Calculated properties

Crystal & Space group & System & Functional & Computed E_gap [eV] \\
\hline
Ir3Co & No. 221 & - & HSE03 & 0.00 \\
CoPb2TeO6 & No. 148 & under uniaxial strain of +1.2% in the [0001] direction & hybrid DFT (HSE06) & 3.45 \\
Fe3Si2 & No. 166 & - & PBEsol+SOC & 0.00 \\
Na3BrI2 & No. 1 & Cm ordering, 56% unlike pairs & DD-RSH-CAM & 6.47 \\